Task: estimate the r2SCAN+rVV10 result for a 4-atom iron cluster on the bare (0001) face of β-Si3N4 (lowest form found, unreacted with the surface) (remark: this method missed its lab check; an atom lies within the surface; includes a change of depth between the clusters; the surface is metastable, as it has a lower form).
Answer: ΔE for detaching one adatom to infinite separation on the surface -0.24 eV

Task: estimate the ωB97M-V//ωB97X-D3(BJ) result for the gas-phase ligand exchange Co(EtCp)2 + AlH3 → CoH(EtCp) + AlH2(EtCp) (remark: not checked against measurements).
Answer: transition-state enthalpy (298 K, doublet, step 2 of 2) relative to infinitely separated reactants -36.4 kJ mol⁻¹

Task: estimate the HSE06 result for Ag replacing Zn (AgZn) in zinc-blende ZnS (F-43m) (net spin 2 μB at charge +1 and 1 μB at charge 0) (remark: from an extrapolated curve; such barriers missed their lab check, and real ones can be far lower).
Answer: classical hole trapping barrier from configuration-coordinate potential energy curves, defect charge 0 before capture 0.03 eV and Marcus hole-capture barrier, q = 0 0.03 eV

Q: What does TASK on r2SCAN geometries give for InAlP2 (P-4m2) with S replacing 6.25% of the P atoms, i.e. 1.4×10²¹ S atoms per cm³ (ordered alloy, periodic array of neutral dopants, at the undoped r2SCAN lattice, no spin-orbit coupling) (remark: the same calculation in HSE06 missed its lab check; the Fermi level is uncertain; the sampled k-points may miss some valleys)?
A: The Fermi level with the valence band maximum set to zero is 2.855 eV.

Task: estimate the rev-vdW-DF2 + harmonic transition-state theory result for outward diffusion of N at the Rh(100) surface (the most weakly bound atom of an adsorbed layer of 10.4 N atoms/nm² (6 per cell), with the others left on the surface, from its most stable site 2.15 to 4.3 Å deep to that up to 2.15 Å deep) (remark: not checked against measurements; a whole plane shifted sideways, so it may depend on the slab's size).
Answer: log10 k (k in s⁻¹) at 200 °C 5.3, log10 k (k in s⁻¹) at 300 °C 6.6 and log10 k (k in s⁻¹) at 400 °C 7.5

Task: estimate the r2SCAN molecular dynamics result for a PKA on the O sublattice of indium gallium zinc oxide (InGaZnO4) (layered, Ga/Zn-ordered structure, axes b < a < c, bonded to 3 In and 1 Zn, 182-atom cell at 0 K, kicked along [-0.74 1 -0.52], 51° from pointing at a bonded neighbour, on a line that passes 0.7 Å from the Ga atom 3.8 Å ahead).
Answer: maximum displacement of the primary knock-on atom after a recoil of 11.9 eV 2.49 Å, maximum displacement of the primary knock-on atom after a recoil of 14.3 eV 2.68 Å and maximum displacement of the primary knock-on atom after a recoil of 15.7 eV 2.74 Å

Q: What does DD-r2SCAN give for the S-N pair (S(C)–N(i)) in 4H-SiC (P6_3mc) (on the hexagonal site of C, net spin 0 μB at charge +1 and 1 μB at charge 0, in a metastable form at charge 0) (remark: one charge is never the lowest (negative U); such values missed their lab check)?
A: The vertical defect-to-conduction-band transition energy, initial charge 0 is 1.19 eV and the vertical transition energy for radiative hole capture, initial charge state 0 is 2.31 eV.

Q: What does r2SCAN+rVV10 give for a single Rh adatom on bare α-quartz SiO2(0001), closed by siloxane bridges (remark: this method missed its lab check on metal adatoms; the adatom is metastable, as it's lower once it enters or rearranges the surface; functionals disagree on its spin)?
A: The E_ads (vs. isolated atom, negative = bound) is -0.348 eV.

Task: estimate the HSE06 result for O_i near the a-HfO2/a-Al2O3 interface (0.9 Å into the amorphous HfO2 from interface 1, bonded to 1 Hf + 1 O at charge +2, bonded to 2 Al + 1 Hf at charge -2) (remark: one site in one model; its depth differs with its charge; this method missed its lab check).
Answer: isotropic HFCC (17O) of the atom with the largest spin population, charge state -1 -58.1 MHz

Task: estimate the LAK on r2SCAN geometries result for BAs (F-43m) with 3.12% of the As atoms replaced by S (1.1×10²¹ cm⁻³) (periodic array of neutral dopants, at the undoped r2SCAN lattice, no spin-orbit coupling) (remark: not checked against measurements).
Answer: EF − E_CBM 0.271 eV

Q: What does PBEsol give for (Sc,W)-codoped ZrO2 in the non-polar Pbcn phase, with Sc on 12.5% and W on 6.25% of cation sites (stress-free, one quasi-random Zr26Sc4W2O64 cell) (remark: not checked against measurements)?
A: The relative energy (polar Pca2_1 phase = 0) is 62.9 meV per formula unit.

Q: What does HSE06 on r2SCAN geometries give for an H on metal at an O vacancy holding one H (charge +1) in amorphous In-Ga-Zn oxide (In:Ga:Zn = 2:1:3) (remark: such values missed their lab check, which had only other elements; a learned potential made the glass; some sites include a lasting rearrangement of the glass)?
A: The unsigned quadrupolar coupling C_Q of the ²H nucleus, average of 21 sites is 0.052 MHz, the minimum magnitude of the ²H quadrupolar coupling constant C_Q over 21 sites is 0.035 MHz, the magnitude of the ²H NQCC C_Q, highest of 21 sites is 0.088 MHz, the site-to-site variation in the absolute ²H quadrupole coupling constant C_Q (1σ, 21 sites) is 0.014 MHz, the ⟨abs(C_Q)⟩ of ²H over 3 sites bonded to 1 Ga and 1 Zn is 0.069 MHz and the magnitude of the ²H quadrupole coupling constant C_Q (e²qQ/h), mean of 6 sites bonded to 2 In is 0.045 MHz.